Calculated properties

When an In atom (neighbours O at 2.05, 2.11, 2.12, 2.12 and 2.32 Å; nearest metal Zn at 3.23 Å; 2.29 Å from the defect) at an O vacancy (charge +1; the missing O was bonded to 3 In and 1 Ga; nearest metals In at 2.1 Å, In at 2.3 Å, Ga at 2.7 Å, In at 2.8 Å and In at 3.6 Å) in amorphous InGaZnO4 (cooled at 270 K/ps) is calculated with HSE06 on r²SCAN geometries (remark: a learned potential made the glass; it may ionize in a larger cell; this form is never the stable one in HSE06), the net s spin on the atom (in its PAW sphere) is 0.005 electrons, the net p spin on the atom (in its PAW sphere) is 0.004 electrons and the net d spin on the atom (in its PAW sphere) is 0.003 electrons.